Computed values

Crystal, Space group, System, Theory, Remark, Result
"hydrogenated amorphous silicon, with 10% H (modelled as H12Si108)", -, "reaction Si-Si + H2O → Si-OH + H-Si of one molecule with one Si-Si bond, at one 2.35 Å bond picked as typical, with the attacked Si bonded to 4 Si, and the leaving Si to 4 Si at angles of 98°, 100° and 102° to the bond", rev-vdW-DF2 on r²SCAN+rVV10 geometries, "barely checked against measurements; a learned potential made the glass; other bonds change too; probably about 0.2 eV too low, to judge by coupled cluster on molecules; the highest of 3 saddles", ΔE‡ relative to the molecule's lowest minimum beside the bond 0.82 eV
AlB2, P6/mmm, -, r²SCAN + Boltzmann transport, this method missed its lab check, "electron-phonon resistivity at 373 K along [100] 6.10 micro-ohm cm; ρc(373 K), phonon-limited 5.09 micro-ohm cm; directionally averaged electron-phonon resistivity at 373 K 5.72 micro-ohm cm"
gallium incorporated at one Si lattice site 1.9 Å beneath the TaSi2(10-12) surface (Si-terminated), -, -, rev-vdW-DF2, this method missed its lab check on pure metals, E_form(Ga_Si) with respect to GaH3(g) − 3/2 H2(g) and solid Si -0.75 eV; segregation energy E_seg with respect to the same type of site at a depth of 4.2 Å (negative if this site is favoured) 0.22 eV
"bare, unpassivated NiSi(010) (space group No. 62, Pnma setting, b shortest)", -, "surface Si atom (bonded to 4 Ni and Si, and to O of the adsorbate; level with the adsorbate-free surface's top heavy atom) beside intact adsorbed iPrOH, coverage 0.89 per nm²", PBEsol ΔSCF on r²SCAN+rVV10 geometries, "its lab check passed, but had no case like this; the thin slab distorts; the surface is metastable, as it has a lower form", "Si 2p3/2 binding energy (referenced to the Fermi level, calibrated to one measured line) 100.18 eV; XPS chemical shift of Si 2p3/2 from the substrate component 0.41 eV"
amorphous InGaZnO4, -, "Ga atom (neighbours O at 1.92, 1.95, 1.98, 2.00 and 2.03 Å; H at 1.83 Å; nearest metal Zn at 2.85 Å; 1.83 Å from the defect) at interstitial H (charge -1; as H on metal; nearest metals Ga at 1.8 Å, In at 1.9 Å, Ga at 2.7 Å, Zn at 3.0 Å and In at 3.1 Å)", HSE06 ΔSCF on r²SCAN geometries, "not checked against measurements; a learned potential made the glass; usually not the lowest form at this charge; without the cell's charged background, about 0.2 eV higher per unit of positive charge", Ga 2p binding energy relative to the average for gallium in the defect-free film -0.50 eV
amorphous HfO2 with 6.7 OH per nm², -, "reaction HfCl4 → HfCl3* + Cl* at a full inhibitor layer of (dimethylamino)trimethylsilane (bound by SiMe3(NMe2) + H* → SiC3H9* + C2H7N; 2.5 per nm²), less one molecule per cell,, 1.19 nm² cell", r²SCAN+rVV10, not checked against measurements; in the adsorbed product the ligand only bridges to the surface; one patch of a glass that a learned potential made, "final-state energy with products adsorbed, relative to reactants at infinite separation -2.22 eV"
GaAs, -, "defect pair of carbon substituting for arsenic and hydrogen in an interstitial position, charge 0, C3v symmetry, local vibrational mode: the 3rd highest of 4, 2-fold degenerate", HSE06 at r²SCAN's lattice, -, "ω_harm (64-site cell, 1 k-point) 569 1/cm"
an O vacancy with added 2 H near the interface of amorphous HfO2 on amorphous InGaZn4O7, -, 0.9 Å into the amorphous InGaZn4O7 from interface 2, r²SCAN, one site in one model; not checked against measurements, "binding energy of 2 H relative to free atoms (positive = bound), in charge state 0 before and after 4.32 eV"
the reaction Ta(N(CH3)2)3(NH)* → Ta(N(CH3)2)3N* + H* on N-terminated ε-TaN(10-11), -, -, rev-vdW-DF2, this method missed its lab check, energy barrier for the surface reaction from the adsorbed initial state 1.25 eV
non-crystalline In-Zn oxide of metal composition In:Zn = 1:3, -, "In atom (bonded to 6 O; 3.55 Å from the defect) at an O vacancy holding one H (charge +1; as H on metal; the missing O was bonded to 1 In and 3 Zn; nearest metals Zn at 1.9 Å, Zn at 1.9 Å, Zn at 2.5 Å, In at 2.7 Å and In at 3.3 Å)", LAK on r²SCAN geometries, "such values missed their lab check, which had only other elements; a learned potential made the glass; the structure isn't a minimum in HSE06", C_Q (e²qQ/h) of ¹¹⁵In 91 MHz
Si, -, "rhenium in an interstitial position, charge 0, spin 1/2, about D2 symmetry, nucleus: Si with 4 Si at 2.35 to 2.36 Å, 4.5 Å from the atom with the most spin, mean of 4 alike, the lower in isotropic coupling's size of 2 such", r²SCAN on HSE06 geometries, sensitive to the k-mesh; the isotropic part lacks core polarization, isotropic HFCC of ²⁹Si -9.30 MHz; ²⁹Si anisotropic HFCC A_aniso (A∥ = A_iso + 2A_aniso) -0.49 MHz
splitting of chemisorbed SiBr3CH3 into adsorbed SiBr2CH3 and a bromine adatom on Si-terminated Mo3Si(110), -, -, rev-vdW-DF2, "this method missed its lab check; an adsorbed state has a lower form, perhaps behind a barrier; DFT didn't follow the whole path", energy barrier for the surface reaction from the adsorbed initial state 0.18 eV
the reaction Ru(acac)3(g) + Al(CH3)3(g) + 1/2 H2(g) → RuAl(s) + Hacac(g) + 1/2 CH3CHCHC(CH3)O(g) + 3/2 CH3CCC(CH3)O(g) + 3/2 HCHO(g) + 3/2 CH4(g) + 1/2 H2O(g), -, "Hacac: acetylacetone (enol), acac: acetylacetonate", ωB97M-V with measured sublimation enthalpies and rev-vdW-DF2's formation energy of the solid, this method missed its lab check, 298 K reaction enthalpy 1.98 eV
"gaseous InC7H17O2, the monomer of In2(mmp)2(Me)4", -, "from the crystal with space group P21/c, 2 formula units per primitive cell", rev-vdW-DF2, -, dipole moment magnitude 3.45 D
single Mo adatom on the Ru_0.75Ag_0.25 top layer of Ru(0001), -, -, RPBE, not checked against measurements; the added element's arrangement is assumed, Ea for hopping along the fast-diffusion direction 2.108 eV; Ea for exchange with a surface atom 1.740 eV
gas-phase dissociative ionization e⁻ + MoO2(OMe) → MoO(OMe)⁺ + O + 2 e⁻, -, -, ωB97M-V//ωB97X-D3(BJ), not checked against measurements, thermochemical onset at 0 K 13.78 eV
an O vacancy with added 2 H near the interface of amorphous Al2O3 on amorphous InGaZn4O7, -, 1.0 Å into the amorphous InGaZn4O7 from interface 1, r²SCAN, one site in one model; one charge is only metastable; the glass itself may hold the carrier; the passivant doesn't stay bonded at the defect; the same calculation in HSE06 missed its lab check, "E(+4/+2) − EV, with EV of amorphous InGaZn4O7 1.36 eV"
gaseous Mo(CO)6, -, -, ωB97M-V//PBE0-D3(BJ), -, ground-state spin multiplicity (2S+1) 1
the gas-phase reaction Ir(triaz)3 → Ir(triaz)2 + triaz, -, "triaz: 1,3-diisopropyltriazenido", a collision-limit estimate on ωB97M-V//PBE0-D3(BJ), not checked against measurements, upper limit of log10 k∞ (k∞ in s⁻¹) at 200 °C -11.1; upper limit of log10 k∞ (k∞ in s⁻¹) at 300 °C -5.2; upper limit of log10 k∞ (k∞ in s⁻¹) at 400 °C -1.1
"fluorinated β-Ga2O3(010), with 11.6 F per nm²", -, "reaction Ga(OiPr)* + 2 F* → Ga vacancy + GaF2(OiPr)(g) at a top Ga atom (originally bonded to 3 F and 2 O), 1.37 nm² cell", r²SCAN+rVV10, "not checked against measurements; the surface is metastable, as it has a lower form", E_des of the etch product 5.59 eV
O atom elimination from AsO2H upon gas-phase electron capture to leave the As(O)H⁻ anion, -, -, ωB97M-V//ωB97X-D3(BJ), not checked against measurements, thermochemical onset at 0 K 2.14 eV
Al, Fm-3m, single vacancy, r²SCAN, "this method missed its lab check on diffusion in compounds, but not in pure metals", formation energy 0.73 eV
Rh2Si, Pnma, "(1 1 1) slab, outer planes as cut: Rh/Rh/Rh/Rh at depths of 0.0/0.2/0.3/0.5 Å, axes: 5.5 × 3.9 × 7.4 Å", r²SCAN+rVV10//rev-vdW-DF2, not checked against measurements, surface formation energy (at mid-range chemical potentials) 2.93 J/m²
bare (111) face of copper, -, "reaction SiH2I2 → SiH2I* + I*, 0.88 nm² cell", optB88-vdW//r²SCAN+rVV10, not checked against measurements, "final-state energy with products adsorbed, relative to reactants at infinite separation -1.99 eV"
amorphous SiO2 with 4.1 OH/nm², -, "reaction O-H* + HfI4 → O-HfI3* + HI, 1.45 nm² cell, gas at 10 Pa", transition-state theory on optB88-vdW//r²SCAN+rVV10, r2SCAN+rVV10 missed its lab check on sticking probabilities; one patch of a glass that a learned potential made; the slab has a lower form, "log10 kr (reverse reaction, kr in s⁻¹) at 250 °C 11.2; log10 of the reactive sticking coefficient at 250 °C 0.0"
zinc-blende Ge0.5Si0.5, -, "magnesium substituting for germanium, ordered model, neutral, 2 unpaired electrons, 1e20 defects/cm³, 300 K, relaxation-time approximation", HSE06 (partly with r²SCAN force constants) + T-matrix and Boltzmann transport, "the same calculation in r2SCAN missed its lab check; leaves out scattering by the defect's spin or reorientation; the change in the bonds probably reaches beyond the atoms calculated; rough, as its electronic state depends on the k-points; the real, disordered material conducts heat much less well", frequency up to which the spectral thermal conductivity integrates to 50% of κ_lat 1.4 THz; MFP below which phonons contribute 50% of the lattice thermal conductivity 550 nm
Rh(C2H4)2(acac) on Rh(211), -, acac: acetylacetonate, r²SCAN+rVV10//rev-vdW-DF2, the same calculation in rev-vdW-DF2 missed its lab check on binding energies; the slab's lower magnetic state isn't used, "ΔG of adsorption at 200 °C and a pressure of 10 Pa, harmonic adsorbate model -1.90 eV; ΔG of adsorption at 300 °C and a pressure of 10 Pa, harmonic adsorbate model -1.58 eV; ΔG of adsorption at 400 °C and a pressure of 10 Pa, harmonic adsorbate model -1.27 eV"
bare (110) face of tungsten, -, "HfCl4 adsorbed on a full inhibitor layer of acetic acid (bound by AcOH → C2H3O2* + ½ H2; 7.4 per nm²), less one molecule per cell,, 1.48 nm² cell, gas at 10 Pa", transition-state theory on rev-vdW-DF2//r²SCAN+rVV10, not checked against measurements; a better pose may have been missed; with estimated vibrations, "common logarithm of the fraction of sites occupied by the intact molecule at equilibrium at 250 °C, disregarding reactions -10.3"
"Ir/β-Si3N4(0001) (single adatom, clean surface)", -, -, r²SCAN+rVV10, "this method missed its lab check on barriers; the surface is metastable, as it has a lower form", Ea for hopping along the fast-diffusion direction 2.687 eV
"thermal ALD of Ni2Si on Ni-terminated δ-Ni2Si(100) (axes b < a < c) from Ni(dmap)2, then SiH4", -, "doses: 10 Pa for 2 s then 100 Pa for 10 s, with 5 s purges, dmap: 1-dimethylamino-2-propoxide", a mean-field microkinetic model on RPBE//rev-vdW-DF2 (worse than guessing on published processes), "this model missed its lab check; growth from the precursor alone may be false; the model has no sink for the precursor's carbon, so any that stays limits growth; saturation is unsure, as dense layers rebuild the surface; no growth of Ni2Si, with solid C favoured; that may be false, as this functional puts deposition too far uphill", net Ni deposition per ALD cycle at 400 °C 0.00 atoms/nm²; net Si deposition per ALD cycle at 400 °C 0.0095 atoms/nm²
neutral Ne atom interacting with a neutral Br atom in vacuum, -, "lowest electronic state found, spin-unrestricted", scalar-relativistic r²SCAN, -, ⟨S²⟩ value at R = 1.6 Å 0.75; ⟨S²⟩ value at R = 1.8 Å 0.75; ⟨S²⟩ value at R = 2 Å 0.75; ⟨S²⟩ value at R = 2.2 Å 0.75; ⟨S²⟩ value at R = 2.4 Å 0.75; ⟨S²⟩ value at R = 2.6 Å 0.75
2H-WS2, -, "palladium in an interstitial position, with the pure elements as reservoirs", HSE, a lower state may be missing; a hybrid suits this metal reservoir poorly; not checked against measurements, E_form (EF at midgap) 1.26 eV; most stable charge state with the Fermi level at midgap 0.00 e; E_form at the VBM (q = 0) 1.26 eV